Formula; System; Functional; Remark; Result
CH3CHC adsorbed on Al-terminated D023-ZrAl3(110); -; optB88-vdW//rev-vdW-DF2; the same calculation in rev-vdW-DF2 missed its lab check; formation energy relative to CH4(g) and H2(g) 2.72 eV
Al(CH2CHCH2)(C2H5) adsorbed on Al-terminated Ni2Al3(10-11); -; rev-vdW-DF2; this method missed its lab check; E_form (ref. Al(s), CH4(g), H2(g)) 2.82 eV
C2H5 adsorbed on Ir(100); -; optB88-vdW//rev-vdW-DF2; the same calculation in rev-vdW-DF2 missed its lab check; formation energy relative to CH4(g) and H2(g) 0.61 eV
HCO on CO-precovered Mo(110) (10.7 CO/nm²); 1.12 nm² surface supercell; optB88-vdW//rev-vdW-DF2; the same calculation in rev-vdW-DF2 missed its lab check on clean surfaces; "ΔEf (vs. CH4(g), H2O(g), H2(g)) 1.30 eV; shift in adsorption energy vs. the clean surface (positive if weaker) 1.15 eV"
CH3NCH2CH(CH3)O adsorbed on Al/Cu-terminated θ-CuAl2(101); -; r²SCAN+rVV10//rev-vdW-DF2; the same calculation in rev-vdW-DF2 missed its lab check; formation energy relative to CH4(g), NH3(g), H2O(g) and H2(g) 2.06 eV
interstitial hydrogen in amorphous indium tungsten oxide (In:W = 14:1); mean over 3 sites having 3 In around them, EF set at the CBM, ½H2 as reference; HSE06; "a learned potential made the glass; not checked against measurements; single trapped electrons weren't searched, and may be lower in hybrids"; formation energy in charge state -1 (hydride configurations only for charge -1) 1.47 eV
SiHCl2 adsorbed on Rh(100); -; RPBE//rev-vdW-DF2; the same calculation in rev-vdW-DF2 missed its lab check; ΔEf (vs. HCl(g), SiH4(g), H2(g)) -2.24 eV
SiH3SiH2SiH2 adsorbed on Si-terminated tetragonal MoSi2(112) precovered with 2.4 (CH3)3CN per nm²; 1.65 nm² cell; RPBE//rev-vdW-DF2; the same calculation in rev-vdW-DF2 missed its lab check on clean surfaces; formation energy relative to SiH4(g) and H2(g) 0.70 eV
interstitial F in amorphous In-Ga-Zn oxide (In:Ga:Zn = 1:4:1); at a site where it rests at charge -1 as a fluoride ion, with F bonded to Ga at 1.94 Å, Ga at 2.19 Å, In at 2.22 Å, Fermi level at the conduction band minimum, against ½F2; HISS; "a learned potential made the glass; not checked against measurements; one site in one model; includes a lasting rearrangement of the glass"; E_form, charge state -1 -3.82 eV
interstitial O near the interface of Al2O3 on GaN(0001); 2.9 Å into the amorphous Al2O3 from interface 2, the N face, (000-1), of GaN against Al2O3, bonded to 2 Al + 1 O at charge 0, bonded to 4 Al at charge -2, Fermi level at the VBM of GaN, against O2 molecules; HSE06; "one site in one model; its depth differs with its charge; not checked against measurements"; "E_form(q = -1) 2.28 eV; E_form(q = -2) 3.03 eV"
O-site vacancy in amorphous quaternary In–Ga–Sn–O, In:Ga:Sn = 1:1:1; mean across sites, EF at CBM, reservoir ½O2; DD-PBE0; "a learned potential made the glass; not checked against measurements; some of its traps are shallow in r2SCAN, and may ionise in a larger cell"; E_form, charge state 0 3.13 eV
a Si vacancy near the interface of Si2N2O on Si(001); 0.9 Å into the Si from interface 1, at a site bonded to 2 N + 2 Si, Fermi level at the VBM of Si, against Si; HSE06; "one site in one model; not converged with the cell's size; not checked against measurements"; E_form(q = -3) 8.19 eV
near-interfacial In_i defect in an a-Al2O3/a-InGaZn4O7 stack; 6.4 Å into the amorphous InGaZn4O7 from interface 1, bonded to 5 O at charge +3, Fermi level at the VBM of amorphous InGaZn4O7, against tetragonal In; HISS; "one site in one model; includes a wider rearrangement of the stack; the defect moves or rebonds away from this site; not converged with the cell's size; a hybrid's energy for a metal is a doubtful reference; not checked against measurements"; E_form(q = +3) -7.81 eV
AlH3Cl adsorbed on Al/Cu-terminated η2-CuAl(001) (axes b < c < a); -; RPBE//rev-vdW-DF2; the same calculation in rev-vdW-DF2 missed its lab check; E_form (ref. Al(s), HCl(g), H2(g)) -2.18 eV
a Si vacancy near the interface of pseudomorphic Si0.5Ge0.5 on Si(001); 2.0 Å into the Si from interface 1, at a site bonded to 4 Si, Fermi level at the VBM of Si0.5Ge0.5, against Si; HSE06; "one site in one model; not checked against measurements"; E_form(q = -2) 4.63 eV
nitrogen on the oxygen site near the interface of SiO2 on polar-face Al0.25Ga0.75N; 5.5 Å into the amorphous SiO2 from interface 2, the N face, (000-1), of Al0.25Ga0.75N against SiO2, at a site bonded to 2 Si, Fermi level at the VBM of Al0.25Ga0.75N, against N2 molecules and O2 molecules; r2SCAN; "one site in one model; not converged with the cell's size; not checked against measurements"; E_form(q = +2) 2.96 eV